* reaction Cu(hfac)(cod)(g) + 11/4 O2(g) → Cu(s) + cod(g) + 5/4 CF4(g) + 15/4 CO2(g) + HF(g), cod: 1,5-cyclooctadiene, hfac: hexafluoroacetylacetonate: optB88-vdW//rev-vdW-DF2 (remark: this method missed its lab check, putting depositions too far uphill) electronic reaction energy -12.46 eV, reaction free energy with each gas at 1 bar (200 °C) -14.77 eV, reaction free energy with each gas at 1 bar (300 °C) -15.23 eV, reaction free energy with each gas at 1 bar (400 °C) -15.69 eV
* reaction W((CH3)3CN)2(N(CH3)2)2(g) → W(s) + 2 CH3C(CH2)CH3(g) + 2 CH3NCH2(g) + 2 H2(g) + N2(g): r2SCAN+rVV10//rev-vdW-DF2 (remark: this method missed its lab check, putting depositions too far uphill) electronic reaction energy 4.77 eV, reaction free energy with each gas at 1 bar (200 °C) -0.27 eV, reaction free energy with each gas at 1 bar (300 °C) -1.16 eV, reaction free energy with each gas at 1 bar (400 °C) -2.05 eV
* reaction 1/2 [RuCl2(CO)3]2(g) + 5/3 Al(C2H5)3(g) → RuAl(s) + 2/3 AlCl3(g) + 5 C2H4(g) + 3 CO(g) + 5/2 H2(g): r2SCAN+rVV10//rev-vdW-DF2 (remark: this method missed its lab check, putting depositions too far uphill) electronic reaction energy 4.94 eV, reaction free energy with each gas at 1 bar (200 °C) -1.74 eV, reaction free energy with each gas at 1 bar (300 °C) -2.95 eV, reaction free energy with each gas at 1 bar (400 °C) -4.13 eV
* reaction Ni(acac)2(g) + 3 SiH2I2(g) → NiSi(s) + 2 SiI3OC(CH3)(CHC(CH3)(O))(g) + 3 H2(g), acac: acetylacetonate: r2SCAN+rVV10//rev-vdW-DF2 (remark: this method missed its lab check, putting depositions too far uphill) electronic reaction energy -2.36 eV, reaction free energy with each gas at 1 bar (200 °C) -2.55 eV, reaction free energy with each gas at 1 bar (300 °C) -2.58 eV, reaction free energy with each gas at 1 bar (400 °C) -2.61 eV
* reaction MoF5(g) + 17/8 Si2H6(g) → MoSi2(s) + 1/4 SiF4(g) + 2 SiF2(g) + 51/8 H2(g): RPBE//rev-vdW-DF2 (remark: this method missed its lab check, putting depositions too far uphill) electronic reaction energy -3.91 eV, reaction free energy with each gas at 1 bar (200 °C) -6.98 eV, reaction free energy with each gas at 1 bar (300 °C) -7.55 eV, reaction free energy with each gas at 1 bar (400 °C) -8.13 eV
* reaction Rh(EtCp)(CO)2(g) + 2 CH3OH(g) → Rh(s) + EtCpH(g) + 1/20 cyclo[C(CHCH3)CHCHCHCH](g) + 2 CO2(g) + 33/20 CH4(g), EtCpH: 1-ethylcyclopentadiene: r2SCAN+rVV10//rev-vdW-DF2 (remark: this method missed its lab check, putting depositions too far uphill) electronic reaction energy -2.11 eV, reaction free energy with each gas at 1 bar (200 °C) -3.07 eV, reaction free energy with each gas at 1 bar (300 °C) -3.24 eV, reaction free energy with each gas at 1 bar (400 °C) -3.41 eV
* reaction 2 Ni(EtCp)2(g) + 3/2 [AlCl3]2(g) + 5/2 H2(g) → Ni2Al3(s) + 4 cyclo[C(CHCH3)CHCHCHCH](g) + 9 HCl(g): RPBE//rev-vdW-DF2 (remark: this method missed its lab check, putting depositions too far uphill) electronic reaction energy 9.18 eV, reaction free energy with each gas at 1 bar (200 °C) 3.67 eV, reaction free energy with each gas at 1 bar (300 °C) 2.65 eV, reaction free energy with each gas at 1 bar (400 °C) 1.64 eV
* reaction IrCl(CO)3(g) + Zn(C2H5)2(g) → Ir(s) + Zn(C2H5)Cl(g) + 1/2 C2H4(g) + 1/2 C2H6(g) + 3 CO(g): rev-vdW-DF2 (remark: this method missed its lab check, putting depositions too far uphill) electronic reaction energy 0.98 eV, reaction free energy with each gas at 1 bar (200 °C) -1.14 eV, reaction free energy with each gas at 1 bar (300 °C) -1.54 eV, reaction free energy with each gas at 1 bar (400 °C) -1.94 eV